Simulation summary

At the rev-vdW-DF2 level, the reaction (Cp)* → cyclo[CCHCHCHCH]* + H* on Rh(100) (remark: this method missed its lab check) shows an activation barrier from the adsorbed reactant of 1.32 eV.
At the G0W0@ωB97X-D3(BJ)//ωB97X-D3(BJ) level, gaseous Rh(MeCp)(cod) (name: (1,5-cyclooctadiene)(methylcyclopentadienyl)rhodium) (remark: not checked against measurements) shows a binding energy of occupied level 19 (counted from the highest, with levels of like energy grouped) of 16.2 eV, a binding energy of occupied level 20 (counted from the highest, with levels of like energy grouped) of 16.7 eV, a binding energy of occupied level 21 (counted from the highest, with levels of like energy grouped) of 17.5 eV, a binding energy of occupied level 22 (counted from the highest, with levels of like energy grouped) of 17.8 eV, a binding energy of occupied level 23 (counted from the highest, with levels of like energy grouped) of 19.1 eV and a binding energy of occupied level 24 (counted from the highest, with levels of like energy grouped) of 21.1 eV.
According to r2SCAN ΔSCF on HSE06+D3(BJ) geometries, an O atom (bonded to 3 Hf at 1.98 to 2.20 Å; 2.4 Å from the defect's centre; 2.6 Å into the amorphous HfO2 from the interface) at an O dangling bond (backed by three Hf) (charge -1; 1.5 Å into the amorphous HfO2 from the interface) in a stack of a-HfO2 on monolayer MoS2 (remark: atoms' shifts narrowly missed their lab check; one small model of the interface) has a core-level O 1s binding-energy shift (relative to the same atom without the defect) of -0.20 eV.
According to r²SCAN, the C-for-Si substitution at the Σ5 (210)[001] symmetric tilt boundary in diamond-cubic Si (substituting on the most open Si site, charge 0, one solute atom per 0.99 nm²) (remark: not checked against measurements) has a segregation energy from a substitutional site in bulk Si (negative if bound) of 0.27 eV.
At the LC-ωPBE-D3(BJ)/SMD//B3LYP-D4 level, Si-C scission of SiF3-CF3 by HF2⁻ in water, modelling a low-k film before or after plasma exposure (3 further explicit waters, etchant at 1 mol/L, an alternative to the lowest path found, associative path) (remark: this method missed its lab check; rough, as a constrained structure stands in for a saddle) shows a Gibbs energy barrier at 25 °C (largest rise from the reactants or any minimum reached first) of 129.0 kJ/mol.
According to harmonic transition-state theory on r2SCAN+rVV10//rev-vdW-DF2, dissociation of adsorbed Al(CH3)Cl2 into Al(CH3)Cl* and Cl* on Al-terminated NiAl(100) (remark: the same calculation in rev-vdW-DF2 missed its lab check on barriers) has a log10 of the forward rate constant in s⁻¹ (200 °C) of 9.8, a log10 of the forward rate constant in s⁻¹ (300 °C) of 10.4, a log10 of the forward rate constant in s⁻¹ (400 °C) of 10.8, a log10 of the backward rate constant in s⁻¹ (300 °C, per site at unit coverages) of 10.5 and a log10 of the reaction probability per collision from the gas (300 °C) of 0.0.
At the r²SCAN level, a Ga atom (bonded to 4 O; 3.75 Å from the defect) at an O vacancy holding one H (charge -1; as H on metal; the missing O was bonded to 2 Ga and 1 Zn; nearest metals Ga at 1.8 Å, Ga at 1.8 Å, Zn at 2.4 Å, Zn at 3.0 Å and Zn at 3.3 Å) in amorphous gallium zinc oxide with an atomic Ga:Zn ratio of 1:1 (remark: such values missed their lab check; a learned potential made the glass; metals trap two of the electrons; the sign means little, as η is near 1) shows a quadrupole coupling C_Q of ⁷¹Ga of -14.6 MHz and a field-gradient asymmetry η of 0.94.
At the rev-vdW-DF2 level, Zr(CH3)Br3/D0_23-ZrAl3(110) (Al-terminated) shows a net Bader charge on the adsorbate of -1.39 e, a work function change on adsorption (one adsorbate per 1.47 nm²) of 0.01 eV and a highest harmonic wavenumber of the adsorbate of 3002 cm-1.
At the r2SCAN-D4/SMD//B3LYP-D4 level, F⁻-mediated Si–Si scission of SiF3-Si(SiH3)(GeH3)2 (a cluster representing SiGe) in aqueous medium (3 further explicit waters, etchant at 1 mol/L, associative path) (remark: this method missed its lab check) shows a Gibbs energy barrier at 25 °C (largest rise from the reactants or any minimum reached first) of 40.1 kJ/mol and a log10 of the Eyring rate per bond in s⁻¹ (25 °C, 1 mol/L of etchant) of 5.8.
At the r2SCAN+rVV10 level, initially clean GaN(10-10) with 2.0 adsorbed HBr molecules per nm² (0.99 nm² cell) shows a highest occupied level of the slab's upper half (relative to vacuum) of -6.68 eV and a lowest unoccupied level of the slab's upper half (relative to vacuum) of -4.56 eV.
According to PBEsol, the band of the Si-O stretch of OH bonded to Hf and Si (mixed with the torsion of OH bonded to Si; 2 modes per cell) at the reacting site before the step Hf-O-H* + SiH(NMe2)3 → Hf-O-SiH(NMe2)2* + HNMe2 (earlier: HfCl4 binds at O-H and loses Cl as HCl, then H2O replaces the grafted group's Cl with OH, releasing HCl (three times)) on (101)-oriented alpha-cristobalite SiO2 with 4.9 Q3 Si-OH surface sites per nm² (1.6 nm² cell) has a mean length of the stretching bonds of 1.679 Å.
According to r2SCAN with HSE06 band edges, Sr at the Ca position (Sr_Ca) in CaF2 [Fm-3m] (with the pure elements as reservoirs) (remark: not checked against measurements) has a formation energy with Fermi level in mid gap of 0.21 eV and a most stable charge with Fermi level in mid gap of 0.00 e.
According to r2SCAN+rVV10, a free-standing (011) slab of polar orthorhombic (Pca21) Hf0.5Zr0.5O2 with 12 cation layers (polar axis c, Hf and Zr in alternate planes, bare) (remark: not checked against measurements; it may have no barrier to the lower form; only metastable; the k-mesh can miss a band edge) has an ionisation energy (polarization's positive face) of 3.39 eV, an ionisation energy (polarization's negative face) of 6.39 eV, an electron affinity (polarization's positive face) of 1.80 eV, an electron affinity (polarization's negative face) of 4.79 eV and a calculated band gap (counting any surface states) of 1.59 eV.
According to r2SCAN+rVV10, a short-circuited Cu(111)/wurtzite Ga0.67Sc0.33N(0001)/Cu(111) capacitor (8 cation planes thick, ordered alloy with zigzag chains of the rarer cation, fcc Cu strained to fit the film, abrupt single-domain model, planes counted from the interface that the polarization points away from) (remark: not checked against measurements) has a mean cation Bader charge in cation plane 1 of 1.67 e, a mean cation Bader charge in cation plane 2 of 1.69 e, a mean cation Bader charge in cation plane 3 of 1.70 e, a mean cation Bader charge in cation plane 4 of 1.70 e, a mean cation Bader charge in cation plane 5 of 1.70 e and a mean cation Bader charge in cation plane 6 of 1.69 e.
At the PW6B95-D3(BJ)//ωB97X-D3(BJ) level, the reaction of GaF3 with SiHCl3 to form Ga(SiCl3)F2 and HF in the gas phase (remark: not checked against measurements) shows a reaction enthalpy at 298 K of 42.7 kJ/mol.
At the r2SCAN molecular dynamics level, the recoil ejection of O from the surface of unterminated rutile TiO2(110) (kick along the outward normal to the O atom, which has 3 O-Ti bonds to the surface and lies 1.11 Å below the highest atom, 1.15 nm² cell at 0 K, one trajectory after a recoil of 11.02 eV) shows a force pulling the O back (at 59.42 fs) of 0.28 eV/Å.
At the LC-ωPBE-D3(BJ)/SMD//B3LYP-D4 level, the oxidation of the Si–Ge bond in the SiGe cluster model Si(GeH3)(OH)2-GeH3 by H2O2 in aqueous solution (2 further explicit waters, etchant at 1 mol/L, multistep oxidation) (remark: this method missed its lab check; the change with temperature is unreliable; a lower path may exist; ωB97M-V's barriers for Ge and SiGe are far above those from measured etch rates) shows a log10 of the Eyring rate per bond in s⁻¹ (80 °C, 1 mol/L of etchant) of -4.3.
According to HSE06, the complex formed by Cl at the C position and a N interstitial (Cl_C–N_i) in 4H-SiC (4H polytype, charge -1, spin 1/2, on the hexagonal site of C, about Cs symmetry, nucleus: Si with 4 C at 1.84 to 1.90 Å and 1 Si at 2.51 Å, 2.51 Å from the atom with the most spin, mean of 2 alike) has a net spin on the atom (in its Voronoi cell) of 0.044 electrons, a net s spin on the atom (in its PAW sphere) of 0.003 electrons, a net p spin on the atom (in its PAW sphere) of 0.002 electrons and a net d spin on the atom (in its PAW sphere) of 0.011 electrons.
At the harmonic transition-state theory on RPBE//rev-vdW-DF2 level, the reaction Ru(dmbd)(CO)3* + O* → Ru(CH3C(CH2)C(CH2)CH2)(CO)3* + OH* on Ru(10-15) precovered with 5.9 O per nm² (1.69 nm² cell, dmbd: 2,3-dimethylbutadiene) (remark: the search may have missed a lower arrangement of the layer; may be too fast, as any rise to the separated fragments isn't counted) shows a log10 of the forward rate constant in s⁻¹ (200 °C, per site at unit coverages) of -3.4, a log10 of the forward rate constant in s⁻¹ (300 °C, per site at unit coverages) of -0.6 and a log10 of the forward rate constant in s⁻¹ (400 °C, per site at unit coverages) of 1.4.
At the r2SCAN+rVV10 level, a gain peak (mostly the rock of CH3 bonded to N; the higher in wavenumber of 2 such) in the infrared difference spectrum (after less before, reacting groups only, field normal to the surface, 20 cm-1 line width) of the step O-H* + Hf(NMe2)4 → O-Hf(NMe2)3* + HNMe2 on AlN(10-10), with one OH on each top Al and one H on each top N (0.9 nm² cell) (remark: not checked against measurements; noisy force constants; the product may have lower forms) shows an infrared intensity gained (per cell, as that of one line of the same height) of 13 km/mol.
According to r2SCAN + transition-state theory with a kT/h prefactor, near-interface O vacancy in HfO2/Si(001) (1.1 Å into the amorphous HfO2 from interface 1, the upper (001) face of Si against HfO2, total charge 0, reaction: the O vacancy + H2 → 2 H on its cations) (remark: one path at one site in one model; the bonds that change differ from those named; more than one step, with one saddle converged; not checked against measurements) has a log10 of the zero-point-corrected reverse rate per second (at 125 °C) of 0.6 and a log10 of the zero-point-corrected reverse rate per second (at 400 °C) of 5.9.
At the r²SCAN level, cleavage on the (10-10) plane of ZnS [P63mc] (wurtzite structure, cut between atomic planes 2.20 Å apart, with Zn and S outermost on both sides) (remark: not checked against measurements) shows a relaxed work of separation (both faces together, in the 1×1 cell) of 1.004 J/m², a rigid work of separation (both faces together, unrelaxed) of 1.765 J/m², a peak traction (in rigid separation) of 12.9 GPa, an opening at the peak traction of 0.45 Å and a rigid work of separation per broken bond of 1.31 eV.
According to harmonic transition-state theory on rev-vdW-DF2, the reaction NiCp(NO)* + O* → Ni(NO)* + cyclo[CH(O)CHCHCHCH]* on Ni(111) (remark: this method missed its lab check on barriers; the barrier may be too low, as DFT didn't follow the whole path; only an estimate, as no saddle converged) has a log10 of the forward rate constant in s⁻¹ (200 °C, per site at unit coverages) of -8.7, a log10 of the forward rate constant in s⁻¹ (300 °C, per site at unit coverages) of -4.9 and a log10 of the forward rate constant in s⁻¹ (400 °C, per site at unit coverages) of -2.2.
According to PBEsol on rescaled r2SCAN geometries, a free-standing 1.12 nm thick (110) film of Mo3Si [Pm-3n] (13 atomic layers, both faces Si-terminated, 300 K, current along [1-10]) (remark: not checked against measurements) has a ballistic conductance per width (Fermi level shifted by -0.2 eV) of 5.89 G₀/nm, a ballistic conductance per width (Fermi level shifted by -0.1 eV) of 6.06 G₀/nm, a ballistic conductance per width (Fermi level shifted by +0.1 eV) of 6.45 G₀/nm and a ballistic conductance per width (Fermi level shifted by +0.2 eV) of 7.10 G₀/nm.
According to HSE06 ΔSCF on r2SCAN geometries, Na on Mg's site next to Sc on Mg's site in MgO [Fm-3m] (charge 0, atom: Sc with 6 O at 2.08 to 2.13 Å, part of the defect) (remark: such values missed their lab check, which had only other elements) has a core-level Sc 2p binding-energy shift (relative to Sc on Mg's site at charge +1) of -0.45 eV.
According to r2SCAN+rVV10, the removal of one surface atom as Si(g) on Si0.5Ge0.5(100) with the buckled-dimer p(2×2) reconstruction, originally bare, with an adsorbed O density of 0.8 atoms nm⁻² (1.23 nm² cell) (remark: not checked against measurements; a rebuilt layer, which a real surface needn't reach; an upper bound; one random arrangement of the alloy) has a removal energy (at the easiest site found, with any ligands taken from the surface) of 5.31 eV.
At the r²SCAN level, a Ga atom (bonded to 5 O; to 4 O without the defect; 3.94 Å from the defect) at interstitial H (charge +1; as a hydroxyl; nearest metals Ga at 2.4 Å, Zn at 2.4 Å, Ga at 2.6 Å, Ga at 3.1 Å and Ga at 3.3 Å) in amorphous Ga-Zn oxide (Ga:Zn = 2:1) (remark: not checked against measurements; a learned potential made the glass; without the cell's charged background, about 0.2 eV higher per unit of positive charge; with the core hole its sign may differ) shows an initial-state Ga 1s binding-energy shift (relative to its element's mean in the defect-free film) of 0.16 eV and an initial-state Ga 1s binding-energy shift (relative to the same atom without the defect) of 0.03 eV.
At the r²SCAN level, an O atom (bonded to 1 In, 1 Ga and 1 Zn; 3.10 Å from the defect) at an O vacancy holding one H (charge +1; as H on metal; the missing O was bonded to 2 In, 1 Ga and 1 Zn; nearest metals Zn at 2.0 Å, In at 2.2 Å, In at 2.3 Å, Ga at 2.5 Å and In at 3.3 Å) in a-InGaZnO (In:Ga:Zn = 1:2:1) (remark: such values missed their lab check; a learned potential made the glass) shows a quadrupole coupling C_Q of ¹⁷O of 2.63 MHz and a field-gradient asymmetry η of 0.18.
According to r2SCAN+rVV10, Zr/Hf(0001) (single adatom) (remark: this method missed its lab check on metal adatoms; the slab's magnetism may be an artefact) has an adsorption energy from the free atom (negative if bound) of -4.936 eV.
According to r2SCAN+rVV10//rev-vdW-DF2, the reaction RhCl(CO)2* → RhCl(CO)* + CO* on Al/Rh-terminated RhAl(110) precovered with 15.8 Al per nm² (1.01 nm² cell) (remark: the same calculation in rev-vdW-DF2 missed its lab check on clean surfaces' barriers; the surface itself rearranges; a bond is so stretched that an adsorbate may be little more than its pieces; an adsorbed state may be short-lived; it may split as it lands; the barrier may be far too high, as the path may not begin at the reactant's lowest pose; the saddle has no imaginary mode on a rigid slab) has an activation barrier from the adsorbed reactant of 0.13 eV.
At the r²SCAN level, H interstitial in an amorphous In-Mg mixed oxide (In:Mg = 5:1 by moles of metal) (charge +1, as a hydroxyl whose O is bonded to In at 2.18 Å, In at 2.30 Å, In at 2.36 Å, with the next O 2.53 Å from H) (remark: a learned potential made the glass; this method's wavenumbers just missed their lab check) shows a harmonic O-H stretch wavenumber of 3634 cm-1, a O-H bond length of 0.973 Å and a Bader charge of H of 0.60 e.
At the HSE06 level, H interstitial near the SiO2–Si(001) interface (2.7 Å into the amorphous SiO2 from interface 1, bonded to 1 O at charge +1, bonded to 1 Si at charge -1) (remark: one site in one model; a metastable level; this method missed its lab check) shows a transition level above valence band of Si (0/-1) of 0.54 eV, a transition level below conduction band of Si (0/-1) of 0.59 eV, a transition level above valence band of amorphous SiO2 (0/-1) of 4.18 eV and a transition level below conduction band of amorphous SiO2 (0/-1) of 3.29 eV.